DFT results

Compound & Space group & System & Functional & Result \\
\hline
γ-Fe$_{2}$WO$_{6}$ & - & - & PBEsol with ACBN0's U's & mean Hubbard parameter U for the p states of the most electronegative anion (ACBN0) 5.8 eV \\
LuBiO2 & R-3m & interstitial Al & r2SCAN & binding energy of a single interstitial Al atom -0.84 eV; single-Al insertion potential -0.28 V; ΔV on adding one Al atom 22.1 Å³; M$_{tot}$(host cell + one Al atom) − M$_{tot}$(host cell) 0.00 μ_B \\
In$_{5}$Sn$_{2}$Bi$_{5}$ & C2/m & - & r2SCAN+rVV10 & bulk modulus B 46 GPa \\
Zn3BeTe4 & P-43m & - & r2SCAN & total magnetic moment per atom 0.00 μB/atom \\